formula & space group & system & functional & electron affinity [eV] \\
\hline
(100) Cd1 Cl4 K2 surface & C2/m, #12 & d$_{slab}$ = 17.2 Å & r2SCAN+D3(BJ) & 1.98 \\
ordered Hf$_{0.75}$Ti$_{0.25}$S$_{2}$ & R-3m, #166 & atomically thin sheet, 2-layer stack & LDA & 5.80 \\
(010) Al1 B1 N2 surface & Pc, #7 & d$_{slab}$ = 11.3 Å & r2SCAN & 1.72 \\
(100) Br1 F2 K3 surface & Immm, #71 & d$_{slab}$ = 10.7 Å & WC & 0.63 \\
Ba1 Pd1 Te1 & - & thin (110)-oriented layer, approximately 11 Å thick, indexed in the ordered unit cell, with Ca on the outermost Ba sites & HSE06 & 3.16 \\
KIrF6 & R-3m & (11-20) surface, 11.4 Å film & HSE06 & 7.02 \\
(010) Ag1 Nb1 Rb2 S4 surface & Fddd, #70 & d$_{slab}$ = 16.9 Å & HSE06 & 2.93 \\
CaBiS2Br & C2/m & (100) surface, 13.2 Å film & LDA & 4.55 \\
RbNbCl6 & R-3 & (11-20) surface, 14.1 Å film & N12-SX & 4.88 \\
(100) TlSe-type In$_{0.5}$Ga$_{0.5}$Te surface & I4/mcm, #140 & d$_{slab}$ = 4.1 Å & HISS & 4.58 \\
(11-20) ordered Ga$_{0.25}$Al$_{0.75}$P$_{0.75}$As$_{0.25}$ surface & P3m1, #156 & d$_{slab}$ = 7.8 Å & LDA & 3.97 \\
Sr2MgBi2 & Cmc21 & (110) surface, 14.1 Å film & optB88-vdW & 2.10 \\